Calculated properties

DFT-PBE gives epsilon-Ni3N a formation enthalpy of 0.06 eV atom⁻¹. CHGNet 0.3.0 (machine-learned potential) gives AlMnLa2O6 [P4/mmm] a volume of 11.7 Å³/atom. WC gives TiCs2F6 [P-3m1] (+1.5% biaxial strain in the (0001) plane) a calculated Eg (direct) of 5.035 eV. optB88-vdW predicts that LiKH2Te2 [Pm] (+1.6% uniaxial strain along [001], other dimensions held) has a calculated energy band gap of 2.21 eV. PBE+D3(BJ) gives Sc2Se3 [R-3m] a lowest zone-center optical phonon frequency (negative if imaginary) of 68.24 cm⁻¹. rev-vdW-DF2 gives Mo3WTe8 [P-6m2] (+3% uniaxial strain along [0001]) a calculated Eg (direct) of 0.977 eV. DFT (r2SCAN) predicts that CdKCl3 [Pm-3m] has a calculated energy band gap of 2.57 eV. MACE-MPA-0 (machine-learned potential) predicts that HfSnP2I2 [Pm] (remark: doubtful: it includes the strain energy of another functional's geometry) has a formation enthalpy of -0.39 eV atom⁻¹.